{"formula": "monoclinic BeRbAs", "sg": "C2/m, monoclinic", "xc": "DFT-HSE06", "optical permittivity ε_opt": 5.22, "frequency of the lowest Γ-point optical mode [cm⁻¹]": 43, "maximum phonon frequency ω_max at Γ (with NAC) [cm⁻¹]": 643}
{"formula": "tetragonal TiRb2O3", "sg": "I4mm, tetragonal", "xc": "DFT-r2SCAN", "optical permittivity ε_opt": 3.55, "frequency of the lowest Γ-point optical mode [cm⁻¹]": 19, "maximum phonon frequency ω_max at Γ (with NAC) [cm⁻¹]": 852}
{"formula": "tetragonal PbLiSCl", "sg": "P4/mmm, tetragonal", "xc": "DFT-r2SCAN", "optical permittivity ε_opt": 8.08, "minimum optical vibrational frequency [cm⁻¹]": -137, "maximum phonon frequency ω_max at Γ (with NAC) [cm⁻¹]": 278}
{"formula": "hexagonal SrF2", "sg": "P-62m, hexagonal", "xc": "DFT-r2SCAN", "optical permittivity ε_opt": 2.32, "frequency of the lowest Γ-point optical mode [cm⁻¹]": 64, "maximum phonon frequency ω_max at Γ (with NAC) [cm⁻¹]": 415, "average frequency ω_avg of the polar lattice vibrations [cm⁻¹]": 149, "experiment": "SrF2 (fluorite, Fm-3m): electronic permittivity 2.08"}
{"formula": "Sc2O2Se", "sg": "P63/mmc", "xc": "DFT-r2SCAN", "optical permittivity ε_opt": 6.43, "frequency of the lowest Γ-point optical mode [cm⁻¹]": 99, "maximum phonon frequency ω_max at Γ (with NAC) [cm⁻¹]": 629}
{"formula": "HgZn(SCN)4", "sg": "I-4", "xc": "DFT-r2SCAN", "optical permittivity ε_opt": 3.38, "frequency of the lowest Γ-point optical mode [cm⁻¹]": 32, "maximum phonon frequency ω_max at Γ (with NAC) [cm⁻¹]": 2220}
{"formula": "orthorhombic NaKTeS2", "sg": "Cmc21, orthorhombic", "xc": "DFT-r2SCAN", "optical permittivity ε_opt": 6.53}
{"formula": "rhombohedral MgBa2B2S6", "sg": "R-3m, rhombohedral", "xc": "DFT-HSE06", "optical permittivity ε_opt": 4.62, "frequency of the lowest Γ-point optical mode [cm⁻¹]": -42, "maximum phonon frequency ω_max at Γ (with NAC) [cm⁻¹]": 904}
{"formula": "cubic AlTlCs2F6", "sg": "Fm-3m, cubic", "xc": "DFT-r2SCAN", "optical permittivity ε_opt": 2.48, "frequency of the lowest Γ-point optical mode [cm⁻¹]": 63, "maximum phonon frequency ω_max at Γ (with NAC) [cm⁻¹]": 614}
{"formula": "ZrTiO4", "sg": "P2/c", "xc": "DFT-r2SCAN", "optical permittivity ε_opt": 5.66, "frequency of the lowest Γ-point optical mode [cm⁻¹]": 140, "maximum phonon frequency ω_max at Γ (with NAC) [cm⁻¹]": 830, "average frequency ω_avg of the polar lattice vibrations [cm⁻¹]": 229}
{"formula": "tetragonal Cs3NbO8", "sg": "I-42m, tetragonal", "xc": "DFT-r2SCAN", "optical permittivity ε_opt": 2.81, "frequency of the lowest Γ-point optical mode [cm⁻¹]": 41, "maximum phonon frequency ω_max at Γ (with NAC) [cm⁻¹]": 908}
{"formula": "monoclinic TiZnHo2O6", "sg": "P21/m, monoclinic", "xc": "DFT-PBEsol", "optical permittivity ε_opt": 5.41, "frequency of the lowest Γ-point optical mode [cm⁻¹]": 77, "maximum phonon frequency ω_max at Γ (with NAC) [cm⁻¹]": 708, "average frequency ω_avg of the polar lattice vibrations [cm⁻¹]": 169}
{"formula": "KSnF3", "sg": "Imm2", "xc": "DFT-r2SCAN", "optical permittivity ε_opt": 2.56, "frequency of the lowest Γ-point optical mode [cm⁻¹]": 20, "maximum phonon frequency ω_max at Γ (with NAC) [cm⁻¹]": 490}
{"formula": "cubic Mg2Si", "sg": "Fm-3m, cubic", "xc": "DFT-r2SCAN", "optical permittivity ε_opt": 12.73, "experiment": "electronic permittivity 13.3"}
{"formula": "Zn2(NH2)F3", "sg": "Cm", "xc": "DFT-r2SCAN", "optical permittivity ε_opt": 2.49}
{"formula": "Na3ScGe2O7", "sg": "Pnma", "xc": "DFT-r2SCAN", "optical permittivity ε_opt": 2.97, "minimum optical vibrational frequency [cm⁻¹]": 50, "maximum phonon frequency ω_max at Γ (with NAC) [cm⁻¹]": 878, "reciprocal effective permittivity for polarons (1/ε∞ − 1/ε0)": 0.237}
{"formula": "monoclinic Ta2O3BrCl3", "sg": "Cm, monoclinic", "xc": "DFT-r2SCAN", "optical permittivity ε_opt": 3.94}
{"formula": "hexagonal NbO2F", "sg": "P-6m2, hexagonal", "xc": "DFT-r2SCAN", "optical permittivity ε_opt": 3.88, "minimum optical vibrational frequency [cm⁻¹]": -45, "maximum phonon frequency ω_max at Γ (with NAC) [cm⁻¹]": 965, "maximum principal refractive index n_max": 2.27, "largest principal value of Z*(Nb) [e]": 10.07}
{"formula": "La(HF2)3", "sg": "Pm-3", "xc": "DFT-HSE06", "optical permittivity ε_opt": 2.28, "frequency of the lowest Γ-point optical mode [cm⁻¹]": 96, "maximum phonon frequency ω_max at Γ (with NAC) [cm⁻¹]": 1795}
{"formula": "orthorhombic KH2PO4", "sg": "Fdd2, orthorhombic", "xc": "DFT-r2SCAN", "optical permittivity ε_opt": 2.24, "frequency of the lowest Γ-point optical mode [cm⁻¹]": 95, "maximum phonon frequency ω_max at Γ (with NAC) [cm⁻¹]": 2645, "average frequency ω_avg of the polar lattice vibrations [cm⁻¹]": 175, "experiment": "KH2PO4 (I-42d): electronic permittivity 2.16 (single crystal, at 500 nm, along c, square of index near 500 nm, not long-wavelength limit)"}
{"formula": "orthorhombic LaTeBr", "sg": "Pmmn, orthorhombic", "xc": "DFT-r2SCAN", "optical permittivity ε_opt": 5.17}
{"formula": "orthorhombic NbCsB2O6", "sg": "Pmn21, orthorhombic", "xc": "DFT-r2SCAN", "optical permittivity ε_opt": 3.23, "frequency of the lowest Γ-point optical mode [cm⁻¹]": 21, "maximum phonon frequency ω_max at Γ (with NAC) [cm⁻¹]": 1523}
{"formula": "Ni2P3S", "sg": "P-1", "xc": "DFT-r2SCAN", "optical permittivity ε_opt": 18.12, "frequency of the lowest Γ-point optical mode [cm⁻¹]": 72, "maximum phonon frequency ω_max at Γ (with NAC) [cm⁻¹]": 487, "reciprocal effective permittivity for polarons (1/ε∞ − 1/ε0)": 0.0058}
{"formula": "orthorhombic AuAgS", "sg": "Fddd, orthorhombic", "xc": "DFT-r2SCAN", "optical permittivity ε_opt": 9.02, "frequency of the lowest Γ-point optical mode [cm⁻¹]": -38, "maximum phonon frequency ω_max at Γ (with NAC) [cm⁻¹]": 355}
{"formula": "monoclinic ZnLuF5", "sg": "Cm, monoclinic", "xc": "DFT-r2SCAN", "optical permittivity ε_opt": 2.29, "frequency of the lowest Γ-point optical mode [cm⁻¹]": 81, "maximum phonon frequency ω_max at Γ (with NAC) [cm⁻¹]": 613}
{"formula": "tetragonal AlKO2", "sg": "I-42d, tetragonal", "xc": "DFT-r2SCAN", "optical permittivity ε_opt": 2.58, "minimum optical vibrational frequency [cm⁻¹]": 104, "maximum phonon frequency ω_max at Γ (with NAC) [cm⁻¹]": 937, "reciprocal effective permittivity for polarons (1/ε∞ − 1/ε0)": 0.263}
{"formula": "Rb3TbCl6", "sg": "R3", "xc": "DFT-r2SCAN", "optical permittivity ε_opt": 2.34, "frequency of the lowest Γ-point optical mode [cm⁻¹]": 44, "maximum phonon frequency ω_max at Γ (with NAC) [cm⁻¹]": 267, "average frequency ω_avg of the polar lattice vibrations [cm⁻¹]": 79}